We ran HSE06 hybrid DFT on Pd4Ag3Al (space group I4/mmm) and found that its lowest optical phonon at the zone centre (negative if imaginary) is 88.70 cm⁻¹.